DFT results

## Ba₃AgRu₂O₉ (#164)
HSE06 results
computed VBM–CBM gap: 0.00 eV

## Ca₆AsP₂Br₃ (#12)
r2SCAN+rVV10 results
computed VBM–CBM gap: 1.78 eV

## Sr₂TaN₃ (#36)
HSE06 results
computed VBM–CBM gap: 3.28 eV

## RhV₂Se₄ (#12)
HSE06 results
computed VBM–CBM gap: 0.00 eV

## Sc3AsO7 (C2221)
HSE06 results
computed VBM–CBM gap: 5.07 eV

## ZnTiF₆ (#225)
HSE06 results
computed VBM–CBM gap: 6.68 eV

## Tl2Ba2CaCu2O8 (I4/mmm)
r2SCAN+U results
computed VBM–CBM gap: 0.19 eV

## Na₂TlAg₃Cl₆ (#12)
HSE06 results
computed VBM–CBM gap: 3.50 eV

## Ag₂HPO₄ (#151)
GW (G0W0@r2SCAN) results
computed VBM–CBM gap: 3.53 eV

## RaCl₂·2H₂O (#14)
r2SCAN results
computed VBM–CBM gap: 5.77 eV

## NiPd₆Au₂ (#69)
HSE06 results
computed VBM–CBM gap: 0.00 eV

## TlBa2MnCl8 (P-1)
HSE06 results
computed VBM–CBM gap: 1.82 eV